| Crystal | Space group | Case | Method | Computed min. direct gap [eV] | experiment |
|---|---|---|---|---|---|
| zinc-blende Si₀.₅Ge₀.₅ | F-43m | - | mBJ | 2.350 | - |
| hexagonal sodium antimonide | - | -2% (0001) biaxial strain | GW (G₀W₀@PBE) | 0.988 | Na3Sb (hexagonal, P63/mmc): band gap 1.1 eV (n-type photocathode) |